Computed values

## ε-Ag3Sn, (1 0 0) surface, d_slab = 4.8 Å
PBE results
work function: 4.36 eV

## NbSSe, nanosheet
PW91 results
remark: doubtful
work function: 5.91 eV

## tantalum tungsten nitride (Ta2WN3), (10-10) slab, thickness: approx. 9 Å, indexing: ordered cell, substitution: P for outermost N
PBEsol results
work function: 4.89 eV

## hafnium silicon selenide (HfSiSe) (space group P4/nmm), (1 0 0) surface, d_slab = 3.6 Å
PBEsol results
work function: 4.54 eV

## Hf5TiC6 (space group C2/m), (100) surface, 4.8 Å film
PBE results
work function: 3.09 eV

## hafnium platinum germanide (HfPtGe2) (space group Pmn21), (1 0 0) surface, d_slab = 5.7 Å
r2SCAN+SOC results
work function: 4.44 eV

## α-molybdenum disilicide (space group I4/mmm), (1 1 0) surface, d_slab = 9.1 Å
PBE results
work function: 4.19 eV
observed: MoSi2 (I4/mmm): work function 4.73 eV

## platinum nickel germanide (PtNiGe) (space group I-4m2), (1 0 0) surface, d_slab = 7.7 Å
PBE results
work function: 4.82 eV

## TiVN2 (space group P4/mmm), (110) surface, 6.2 Å film
PBEsol results
work function: 3.40 eV

## CdCl2-type CoCl2 (space group R-3m), sheet, 1 layer
LDA results
work function: 5.82 eV

## PtNi5 (space group Pmmm), (110) surface, 8.4 Å film
PBE results
work function: 5.16 eV

## tantalum palladium selenide (Ta2PdSe6) (space group C2/m), nanosheet, layer count 2
rev-vdW-DF2 results
work function: 5.29 eV